Within DFT-r2SCAN, the (012) face of Zr2NiCu (No. 11) (no spin) is found to have a work function of 3.78 eV. Within r²SCAN+rVV10, Hf3Ni4As4 (No. 6) is found to have an atomic volume of 15.6 A^3/atom. In on Ge's site in Ag2MgGeSe4 (I-4) was studied in r²SCAN+rVV10, against HSE06's band edges, where its acceptor energy level E_A measured from the top of the valence band equals 0.15 eV and its distance of the deepest charge transition level from the closer band edge equals 0.15 eV. The (10-14) face of Sc2SnP (No. 166) was studied in DFT-r2SCAN, where its work function equals 3.65 eV. Within DFT-r2SCAN, ScTa4C4 (No. 164) is found to have an atomic volume of 12.3 A^3/atom. Within DFT-r2SCAN, FeCo5Ga4 (No. 123) is found to have a ΔH_f of -0.20 eV per atom. BaCuSF (No. 129) was studied in r²SCAN+rVV10, where its ρ equals 5.60 g/cm^3, its energy relative to competing phases equals -17 meV per atom and its E_coh per atom equals 4.90 eV per atom. The (0001) face of MnTa4C2S4 (No. 166) (slab: large) was studied in the study of adsorption in HSE06+D4 (starting from r²SCAN+rVV10's structures), where its energy of adsorption of CO from the D4-corrected HSE06 hybrid functional equals -0.12 eV.